First-principles data

NOF3 (space group P-3m1); BSE on r²SCAN; linear dichroism of the F K edge 3.347 Mb; depth of the F K edge's first peak under the conduction band by the Bethe-Salpeter equation 7.3 eV
PNF$_2$ (space group Cmc2$_1$); BSE on r²SCAN; linear dichroism of the F K edge 2.626 Mb; depth of the F K edge's first peak under the conduction band by the Bethe-Salpeter equation 3.8 eV